Computed values

compound  space group  functional  formation enthalpy [eV atom⁻¹]
SrCaSn6  No. 123  r²SCAN  -0.36
MnGaGe  No. 139  r²SCAN  -0.11
Ca2MgRhO6  C2/m  r²SCAN  -2.18
Cu2ZnSiTe2S2  No. 42  r²SCAN  -0.38
Ca2Cu3In  No. 69  r²SCAN  -0.14
Sr3Ag2O5  No. 71  r²SCAN  -1.93
Ti3Mn2Ga6  No. 59  r²SCAN  -0.42
NaTlZrF6  No. 163  r²SCAN  -3.36
C18H14F6N2  P21/c  r²SCAN+rVV10  -0.36
Ta5Co  No. 12  r²SCAN  -0.04
WCr2Si6  No. 21  r²SCAN  -0.23
Cs2Sn3Se7  No. 15  r²SCAN+rVV10  -0.75
PdRuO4  No. 14  r²SCAN  -0.85
SrMg2SnSi  No. 107  r²SCAN  -0.42
Nb2RuPt6  No. 12  r²SCAN  -0.57
V6C2N  No. 162  r²SCAN  -0.75
W4Mo5  No. 139  r²SCAN  0.01
Rb3Cu2NiF9  P-3m1  r²SCAN+U  -2.45
LuPd2Ge  No. 62  r²SCAN  -0.91
Y4MnOSe6  No. 186  r²SCAN  -2.18
C11H7ClFN3O  P-1  r²SCAN+rVV10  -0.14
C12H12Ho2N2O16  P-1  r²SCAN+rVV10  -1.18
FrLi2At3  No. 63  r²SCAN+rVV10  -1.29
Bi2CdTcO6  No. 146  r²SCAN  -1.37
Li2YSbO  No. 123  r²SCAN  -1.80
Pd9CuIn2  No. 123  r²SCAN  -0.33
CoFeS4  No. 14  r²SCAN  -0.47
CsScCrCl6  No. 5  r²SCAN+U+rVV10  -2.05
HfAg2Zn3  P4/mmm  r²SCAN  -0.10
BaGa3Sn  I4mm  r²SCAN  -0.47
NaTlHgCl4  No. 11  r²SCAN+rVV10  -1.26
Er2Co7B3  P6/mmm  r²SCAN  -0.36